Computed values

When rhombohedral Ru4CSi3 (R3, no. 146) is calculated with PBEsol, the lowest zone-center optical phonon frequency (negative if imaginary) is 156.9 1/cm.

We ran SevenNet-0 (machine-learned potential) on trigonal VSiC2 (P3m1, no. 156) and found that its lowest zone-center optical phonon frequency (negative if imaginary) is 62.87 1/cm.

When cubic NaBaIn3P4 (P-43m, no. 215) is calculated with PBE+D4 (remark: doubtful), the lowest zone-center optical phonon frequency (negative if imaginary) is 60.37 1/cm.

We ran PBEsol on cubic rubidium cadmium fluoride (Pm-3m, no. 221) (shear strain of +2.25% between the [001] and [110] directions) and found that its lowest zone-center optical phonon frequency (negative if imaginary) is 49.14 1/cm, its average ε_∞ is 2.455 and its mean long-wavelength refractive index is 1.567.

We ran PBEsol on rhombohedral AlCu (R-3m, no. 166) (under uniaxial strain of +1.2% in the [0001] direction) and found that its lowest zone-center optical phonon frequency (negative if imaginary) is 166.6 1/cm.

We ran PET-OMat-S+D3(BJ) (machine-learned potential) on hexagonal GaBNP (P-6m2, no. 187) (under biaxial strain of -0.5% in the (0001) plane) and found that its lowest zone-center optical phonon frequency (negative if imaginary) is -53.93 1/cm.

We ran LDA on hexagonal zinc telluride (P6422, no. 181) and found that its lowest zone-center optical phonon frequency (negative if imaginary) is 33.54 1/cm.

We ran PW91 on tetragonal NaLiCu2Se2 (P4mm, no. 99) (under uniaxial strain of +3% in the [001] direction) and found that its lowest zone-center optical phonon frequency (negative if imaginary) is 74.29 1/cm.

When rhombohedral gallium(III) sulfide (R-3c, no. 167) (under biaxial strain of +3.6% in the (0001) plane) is calculated with PBE, the lowest zone-center optical phonon frequency (negative if imaginary) is 64.35 1/cm.

When Y2TaNbO8 (Pnc2) is calculated with MACE-MPA-0 (machine-learned potential), the lowest zone-center optical phonon frequency (negative if imaginary) is 13.07 1/cm.

When LaCu2 (P6/mmm) is calculated with PBEsol (remark: doubtful), the lowest zone-center optical phonon frequency (negative if imaginary) is 120.4 1/cm.

We ran PBEsol on RuIrO4 (Cmmm) and found that its lowest zone-center optical phonon frequency (negative if imaginary) is 187.4 1/cm.

We ran SevenNet-l3i5+D3(BJ) (machine-learned potential) on HfSnS2Se2 (P3m1) (-0.75% uniaxial strain along [11-20]) and found that its lowest zone-center optical phonon frequency (negative if imaginary) is 19.77 1/cm.

When a freestanding sheet of scandium(III) telluride (-2% uniaxial strain along the shortest lattice vector) is calculated with PET-MAD-S 1.6 (machine-learned potential), the lowest zone-center optical phonon frequency (negative if imaginary) is 46.39 1/cm.

We ran MACE-MPA-0 (machine-learned potential) on orthorhombic In3Cu3Sn2 (Pmm2, no. 25) and found that its lowest zone-center optical phonon frequency (negative if imaginary) is -43.80 1/cm.

We ran PET-MAD-S 1.6 (machine-learned potential) on monoclinic YSc2GaN4 (Cm, no. 8) and found that its lowest zone-center optical phonon frequency (negative if imaginary) is 93.19 1/cm.

We ran PBE+D3(BJ) on PtS2 (P-3m1) (-1% uniaxial strain along [11-20]) and found that its lowest zone-center optical phonon frequency (negative if imaginary) is 294.0 1/cm.

When HfNb2TiO8 (Cmm2) is calculated with MACE-MPA-0 (machine-learned potential), the lowest zone-center optical phonon frequency (negative if imaginary) is 74.45 1/cm.

When rhombohedral InGaAl2P4 (R3m, no. 160) (ε_biax = -3% in the (0001) plane, all other strains zero) is calculated with GFN1-xTB (tight binding), the lowest zone-center optical phonon frequency (negative if imaginary) is 36.57 1/cm.

We ran AM05 on orthorhombic HfPN3 (Amm2, no. 38) and found that its lowest zone-center optical phonon frequency (negative if imaginary) is 83.22 1/cm.

We ran MACE-MPA-0 (machine-learned potential) on trigonal Co2CuAl2 (P3m1, no. 156) and found that its lowest zone-center optical phonon frequency (negative if imaginary) is 122.4 1/cm.

We ran MACE-MPA-0 (machine-learned potential) on PbB2SiO6 (R-3) and found that its lowest zone-center optical phonon frequency (negative if imaginary) is 83.24 1/cm.

When indium nitride is calculated with LDA, the lowest zone-center optical phonon frequency (negative if imaginary) is 84.71 1/cm.

When zinc oxide is calculated with PBEsol, the lowest zone-center optical phonon frequency (negative if imaginary) is 94.79 1/cm.

We ran PBE+D3(BJ) on rhombohedral BiSbSeTe2 (R3m, no. 160) (under biaxial strain of +2.4% in the (0001) plane) and found that its lowest zone-center optical phonon frequency (negative if imaginary) is 44.14 1/cm.

When BeTeO4 (I-4) (+5.4% shear strain between [100] and [001]) is calculated with r2SCAN, the lowest zone-center optical phonon frequency (negative if imaginary) is 156.3 1/cm, the average ε_∞ is 2.864 and the mean long-wavelength refractive index is 1.692.

When rhombohedral Pb2SSe (R-3m, no. 166) (at 2 GPa) is calculated with MACE-MPA-0 (machine-learned potential), the lowest zone-center optical phonon frequency (negative if imaginary) is 51.10 1/cm.

When rutile FeF2 (P42/mnm) (+1% uniaxial strain along [001], other dimensions held) is calculated with PBE, the lowest zone-center optical phonon frequency (negative if imaginary) is 89.13 1/cm.

When a freestanding sheet of W2Se3S is calculated with PET-OMAD-S (machine-learned potential), the lowest zone-center optical phonon frequency (negative if imaginary) is 100.4 1/cm.

We ran PBEsol on cubic calcium stannate (Pm-3m, no. 221) (at the lattice parameters of CaTiO3) and found that its lowest zone-center optical phonon frequency (negative if imaginary) is -106.9 1/cm.

When monoclinic sodium hydroxide (under biaxial strain of -2% in the (001) plane) is calculated with r2SCAN, the lowest zone-center optical phonon frequency (negative if imaginary) is -248.3 1/cm, the average ε_∞ is 2.237 and the mean long-wavelength refractive index is 1.496. Measurements on unstrained NaOH (orthorhombic, Cmcm) find a refractive index of 1.47 (at 589 nm, middle principal value).

We ran MACE-MPA-0 (machine-learned potential) on HfTi2Nb2N5 (R3m) and found that its lowest zone-center optical phonon frequency (negative if imaginary) is 76.58 1/cm.